PBE+D3 gives AuCuIn$_{2}$Sn$_{4}$ (P$\bar{3}$m1) a theoretical bandgap of 0.00 eV.

LDA gives tetragonal K2SnCl6 (P4/mnc) a theoretical bandgap of 2.40 eV.

PBE gives Ir2PtCuAl4 (Pm) a theoretical bandgap of 0.00 eV.

WC gives lanthanum tantalate (LaTaO$_{4}$) (Cmmm) a theoretical bandgap of 2.23 eV.

PBE+D3(BJ) gives CdSn$_{5}$O$_{6}$ (Pm) (external pressure of 2.5 GPa) a theoretical bandgap of 0.00 eV.

PBE gives wurtzite magnesium telluride (+1.5% (10$\bar{1}$0) biaxial strain) a theoretical bandgap of 2.21 eV. Experiment gives unstrained MgTe (β, wurtzite, P63mc) a band gap of 3.49 eV (direct).

HSE06@PBE gives NaAgO (I4/mmm) (uniaxially strained by -2% along [001]) a theoretical bandgap of 2.33 eV.

PBEsol gives Ba2LaO6Ru (R-3) (remark: doubtful: the gap is so narrow that the bands may be crossed or inverted) a theoretical bandgap of 0.14 eV.

GW (G0W0 from PBE) gives sodium telluride (Na$_{2}$Te) (P6$_{3}$/mmc) a theoretical bandgap of 2.01 eV.

PBE0@PBE gives lithium tantalate (LiTaO$_{3}$) (C2/c) a theoretical bandgap of 6.81 eV. In experiments on LiTaO3 (R3c), the band gap is 4.7 eV.

PBE+D3(BJ) predicts that ordered MoS$_{1.25}$Se$_{0.75}$ (P3m1) (+2% (0001) biaxial strain) (remark: doubtful: the gap is so narrow that the bands may be crossed or inverted) has a theoretical bandgap of 0.13 eV.

HSE06@PBE predicts that Ca$_{2}$BiTaO$_{6}$ (I4/m) has a theoretical bandgap of 3.57 eV.